Calculated properties

Task: estimate the DD-r²SCANH with spin-orbit coupling result for tin monosulfide in P2$_1$3, no. 198.
Answer: energy by which the lowest direct gap exceeds the band gap with the DD-r2SCANH functional 0.05 eV

Q: What does DD-r²SCANH give for CaO$_5$Ti$_2$ in Pnma, no. 62?
A: The energy by which the lowest direct gap exceeds the band gap with the DD-r2SCANH functional is 0.09 eV.

Q: What does DD-r²SCANH with spin-orbit coupling give for scheelite lutetium orthovanadate?
A: The energy by which the lowest direct gap exceeds the band gap with the DD-r2SCANH functional is 0.00 eV.

Task: estimate the DD-r²SCANH with spin-orbit coupling result for ordered CsCaSb$_{0.5}$As$_{0.5}$ in Pmma, no. 51.
Answer: energy by which the lowest direct gap exceeds the band gap with the DD-r2SCANH functional 0.08 eV

Task: estimate the DD-r²SCANH with spin-orbit coupling result for ordered Cd$_{0.25}$Zn$_{0.75}$O in Pmn2$_1$, no. 31.
Answer: energy by which the lowest direct gap exceeds the band gap with the DD-r2SCANH functional 0.00 eV

Q: What does DD-r²SCANH with spin-orbit coupling give for Cu6Mg3Zn4Al4Se16 in P1?
A: The energy by which the lowest direct gap exceeds the band gap with the DD-r2SCANH functional is 0.00 eV.

Q: What does DD-r²SCANH with spin-orbit coupling give for ordered Hg$_{0.25}$Cd$_{0.75}$In$_{1.25}$Ga$_{0.75}$S$_4$ in R3m, no. 160?
A: The energy by which the lowest direct gap exceeds the band gap with the DD-r2SCANH functional is 0.03 eV.

Task: estimate the DD-r²SCANH with spin-orbit coupling result for hexagonal perovskite Ba$_5$O$_{15}$Ta$_4$.
Answer: energy by which the lowest direct gap exceeds the band gap with the DD-r2SCANH functional 0.01 eV

Q: What does DD-r²SCANH with spin-orbit coupling give for Al$_2$LiMg$_2$PTe$_4$ in P2$_1$, no. 4?
A: The energy by which the lowest direct gap exceeds the band gap with the DD-r2SCANH functional is 0.20 eV.

Q: What does DD-r²SCANH with spin-orbit coupling give for Li2Ba2Mg2Al2GeSiN8 in C2?
A: The energy by which the lowest direct gap exceeds the band gap with the DD-r2SCANH functional is 0.22 eV.

Task: estimate the DD-r²SCANH with spin-orbit coupling result for ordered Hf$_{0.25}$Zr$_{0.75}$O$_2$ in P$\bar{1}$, no. 2.
Answer: energy by which the lowest direct gap exceeds the band gap with the DD-r2SCANH functional 0.06 eV

Task: estimate the DD-r²SCANH with spin-orbit coupling result for B$_8$Hf$_2$In$_5$O$_{24}$Tl in R$\bar{3}$, no. 148.
Answer: energy by which the lowest direct gap exceeds the band gap with the DD-r2SCANH functional 0.24 eV

Q: What does DD-r²SCANH with spin-orbit coupling give for B$_2$O$_6$SnZn in R$\bar{3}$, no. 148?
A: The energy by which the lowest direct gap exceeds the band gap with the DD-r2SCANH functional is 0.42 eV.

Task: estimate the DD-r²SCANH with spin-orbit coupling result for Li2BeNb2O5 in R3m.
Answer: energy by which the lowest direct gap exceeds the band gap with the DD-r2SCANH functional 0.00 eV

Task: estimate the DD-r²SCANH with spin-orbit coupling result for Br$_4$Cd$_3$I$_4$Sn$_2$Te in P$\bar{3}$m1, no. 164.
Answer: energy by which the lowest direct gap exceeds the band gap with the DD-r2SCANH functional 0.00 eV

Task: estimate the DD-r²SCANH with spin-orbit coupling result for HfLu$_2$O$_4$S in R$\bar{3}$m, no. 166.
Answer: energy by which the lowest direct gap exceeds the band gap with the DD-r2SCANH functional 0.00 eV

Q: What does DD-r²SCANH with spin-orbit coupling give for InAl2Sb3 in P3m1?
A: The energy by which the lowest direct gap exceeds the band gap with the DD-r2SCANH functional is 0.02 eV.

Task: estimate the DD-r²SCANH with spin-orbit coupling result for CaGaAlSiN4 in P31.
Answer: energy by which the lowest direct gap exceeds the band gap with the DD-r2SCANH functional 0.03 eV

Task: estimate the DD-r²SCANH with spin-orbit coupling result for ordered Hg$_{0.25}$Zn$_{0.75}$Te in Pmn2$_1$, no. 31.
Answer: energy by which the lowest direct gap exceeds the band gap with the DD-r2SCANH functional 0.00 eV

Task: estimate the DD-r²SCANH with spin-orbit coupling result for HfO$_5$Sc$_2$ in P$\bar{1}$, no. 2.
Answer: energy by which the lowest direct gap exceeds the band gap with the DD-r2SCANH functional 0.03 eV

Q: What does DD-r²SCANH with spin-orbit coupling give for palmierite-type barium phosphate?
A: The energy by which the lowest direct gap exceeds the band gap with the DD-r2SCANH functional is 0.04 eV.

Task: estimate the DD-r²SCANH with spin-orbit coupling result for AsSe$_2$ in C2, no. 5.
Answer: energy by which the lowest direct gap exceeds the band gap with the DD-r2SCANH functional 0.11 eV

Task: estimate the DD-r²SCANH with spin-orbit coupling result for lanthanum oxysulfate in C2/c, no. 15.
Answer: energy by which the lowest direct gap exceeds the band gap with the DD-r2SCANH functional 0.18 eV

Task: estimate the DD-r²SCANH with spin-orbit coupling result for Ba3Pb6Te2Se7 in P-31m.
Answer: energy by which the lowest direct gap exceeds the band gap with the DD-r2SCANH functional 0.00 eV

Task: estimate the DD-r²SCANH with spin-orbit coupling result for HgSn(BO3)2 in R-3.
Answer: energy by which the lowest direct gap exceeds the band gap with the DD-r2SCANH functional 0.23 eV

Q: What does DD-r²SCANH with spin-orbit coupling give for pyrochlore scandium pyrogermanate?
A: The energy by which the lowest direct gap exceeds the band gap with the DD-r2SCANH functional is 0.11 eV.

Task: estimate the DD-r²SCANH with spin-orbit coupling result for LiYMgB2N4 in P2/m.
Answer: energy by which the lowest direct gap exceeds the band gap with the DD-r2SCANH functional 0.00 eV

Q: What does DD-r²SCANH with spin-orbit coupling give for Cu2GaAlSe2S2 in C2?
A: The energy by which the lowest direct gap exceeds the band gap with the DD-r2SCANH functional is 0.00 eV.

Task: estimate the DD-r²SCANH with spin-orbit coupling result for Al$_2$Ca$_2$N$_4$Sr in C2, no. 5.
Answer: energy by which the lowest direct gap exceeds the band gap with the DD-r2SCANH functional 0.00 eV

Q: What does DD-r²SCANH with spin-orbit coupling give for Tl2PbZrS4 in C2/c?
A: The energy by which the lowest direct gap exceeds the band gap with the DD-r2SCANH functional is 0.92 eV.

Task: estimate the DD-r²SCANH with spin-orbit coupling result for Ag$_5$Te$_4$Y in P2/c, no. 13.
Answer: energy by which the lowest direct gap exceeds the band gap with the DD-r2SCANH functional 0.00 eV

Q: What does DD-r²SCANH with spin-orbit coupling give for BBaF$_2$GaO$_3$ in P6$_3$/m, no. 176?
A: The energy by which the lowest direct gap exceeds the band gap with the DD-r2SCANH functional is 0.39 eV.